Calculated properties

Formula	Space group	Theory	Result
Ca2PI	R-3m	r2SCAN	theoretical density 3.33 g/cm3; energy above the convex hull of competing phases -61 meV/atom; atomization energy per atom 3.85 eV atom⁻¹
CsNiV3O9	P-6c2	r2SCAN	theoretical density 3.56 g/cm3; energy above the convex hull of competing phases 2 meV/atom; atomization energy per atom 5.58 eV atom⁻¹
CdTc2Ti3	P4/mmm, no. 123	r2SCAN	theoretical density 7.75 g/cm3; energy above the convex hull of competing phases -29 meV/atom; atomization energy per atom 5.03 eV atom⁻¹; N(E_F) 0.68 per eV per atom
CaTa2O6	Pnma	r2SCAN	theoretical density 7.41 g/cm3; energy above the convex hull of competing phases -29 meV/atom; atomization energy per atom 7.18 eV atom⁻¹